Calculated properties

hydroxylated (-111) face of monoclinic-phase HfO2 bearing 2.3 terminal and 2.3 bridging OH groups per square nanometer, surface O atom (bonded to 2 Hf, and to C of the adsorbate; 0.7 Å below the adsorbate-free surface's top heavy atom) beside intact adsorbed W(CO)6, areal coverage of 0.76 per square nanometer by PBEsol ΔSCF on r²SCAN+rVV10 geometries (remark: its lab check passed, but had no case like this; a bond of the surface opens) → core-level O 1s binding energy (from the vacuum level of the adsorbate-free surface, calibrated to one measured line) 536.79 eV, core-level O 1s binding-energy shift (relative to the substrate's own line) 1.44 eV
α-cristobalite SiO2(101) with 4.9 single silanols per nm², O atom (in ClH3MoO3; bonded to H and Mo; accepting an H bond from O; one of 2 alike) of the adsorbed product of the step O-MoCl2(OH)2* + H2O → O-MoCl(OH)3* + HCl (earlier: MoCl5 binds at O-H and loses Cl as HCl, then H2O replaces the grafted group's Cl with OH, releasing HCl (twice)), coverage 0.61 per nm² by r²SCAN ΔSCF on r²SCAN+rVV10 geometries (remark: its lab check passed, but had no case like this; the product may have lower forms) → core-level O 1s binding energy (from the vacuum level of the adsorbate-free surface, calibrated to one measured line) 537.36 eV, core-level O 1s binding-energy shift (relative to the substrate's own line) -0.61 eV, initial-state part of the O 1s shift (relative to the substrate's own line) -0.09 eV, final-state (screening) part of the O 1s shift (relative to the substrate's own line) -0.52 eV